Computed values

We ran GGA-PBE on GaAlAg2Te4 [I-4] and found that its incompressibility is 42 GPa.